Calculated properties

formula	case	theory	remark	result
sapphire (Al2O3)	Ca–F complex (Ca_Al–F_O), in its lowest form at each charge	HSE06	the supercell may bias an open shell's anisotropy; not checked against measurements	ε(+1/0) − E_VBM at ΔV/V = -1.5% (hydrostatic) 0.658 eV; ε(+1/0) − E_VBM at ΔV/V = +1.5% (hydrostatic) 0.694 eV; thermodynamic transition level ε(+1/0) relative to the valence band maximum under -2% biaxial strain in the (001) plane 0.671 eV; thermodynamic transition level ε(+1/0) relative to the valence band maximum under +2% biaxial strain in the (001) plane 0.481 eV; thermodynamic transition level (+1/0) relative to the valence band maximum, uniaxial stress along [100] giving -1% strain, energetically preferred orientation 0.695 eV; thermodynamic transition level (+1/0) relative to the valence band maximum, uniaxial stress along [100] giving +1% strain, energetically preferred orientation 0.672 eV
amorphous oxide with a metal composition of In:Ga:Zn = 5:1:6	O atom (bonded to 4 Zn; 3.28 Å from the defect) at interstitial H (charge -1; as H on metal; nearest metals Zn at 1.7 Å, Zn at 1.8 Å, Zn at 2.9 Å, Zn at 2.9 Å and In at 3.1 Å)	r²SCAN	such values missed their lab check; a learned potential made the glass; usually not the lowest form at this charge	NQCC C_Q for ¹⁷O -2.12 MHz; EFG asymmetry parameter η 0.77
CH3 adsorbed on the CO-precovered (6.6 nm⁻²), Al/Co-terminated CoAl(110) surface	0.91 nm² cell	r2SCAN+rVV10//rev-vdW-DF2	the same calculation in rev-vdW-DF2 missed its lab check on clean surfaces; the slab's lower magnetic state isn't used	E_ads (negative if bound) -2.05 eV; adsorption energy relative to that on the clean surface (positive = destabilized) 0.27 eV
C diffusion along the coincidence interface of Cu(111) with Ti(0001)	matched at 4:3 surface cells, rotated by 30°, Ti strained by -0.6% and -0.6%	RPBE	the same calculation in r2SCAN missed its lab check; an idealized interface; the defect probably lies lower away from the interface	E_seg relative to the most stable bulk Cu site (negative = bound) -2.15 eV